Calculated properties

| Formula | Symmetry | System | Theory | Remark | Surface energy [J/m²] |
|---|---|---|---|---|---|
| cobalt palladium phosphide (CoPdP) | P4/nmm | (0 0 1) surface plane, spin-restricted | r²SCAN | - | 1.5 |
| YPd | Pm-3m | (111) surface | r²SCAN | - | 1.2 |
| V-Al compound V₃Al | Pm-3m | (1 1 1) surface plane | r²SCAN | - | 2.1 |
| cubic Laves phase CeOs₂ (3 1 1) surface | - | - | r²SCAN | - | 2.1 |
| Nb-Zn compound NbZn | P4/mmm | (1 0 1) surface plane | r²SCAN | - | 2.1 |
| sodium copper telluride (NaCuTe) | P4/nmm | (1 1 3) surface plane | r²SCAN | perhaps lowered by a distortion | 0.3 |
| Nb4Al | I4/mmm | (103) surface | r²SCAN | - | 2.4 |
| CeRu2B2C | I4/mmm | (103) surface | r²SCAN | - | 1.9 |
| YPd2 | Imma | (112) surface | r²SCAN | - | 1.2 |
| NbMoB2 | Amm2 | (111) surface | r²SCAN | - | 2.8 |
| Nb-Tc compound NbTc | Pm-3m | (1 1 1) surface plane | r²SCAN | - | 3.2 |
| Sc-Nb-Os compound ScNbOs₂ | Fm-3m | (1 0 0) surface plane | r²SCAN | - | 3.0 |